With transition-state theory on HSE06-D3(BJ)//r²SCAN+rVV10, we obtain for bis(ethylcyclopentadienyl)ruthenium adsorbed on pristine amorphous Al$_{2}$O$_{3}$ (1.11 nm² surface unit cell, gas-phase pressure of 10 Pa) (remark: not checked against measurements; includes a rearrangement of the surface; one patch of a glass that a learned potential made) a log10 of the equilibrium fractional coverage by the intact molecule, ignoring reactions (250 °C) of 0.0.
Calculations on (cyclopentadienyl)tris(dimethylamido)hafnium adsorbed on a full inhibitor layer of 1-hexyne (bound by BuCCH → C6H9* + ½ H2; 6.3 per nm²) on clean (0001) surface of ruthenium (1.57 nm² surface unit cell, gas-phase pressure of 10 Pa) with transition-state theory on rev-vdW-DF2//r²SCAN+rVV10 (remark: not checked against measurements; with estimated vibrations) yield a log10 of the equilibrium fractional coverage by the intact molecule, ignoring reactions (250 °C) of -11.0.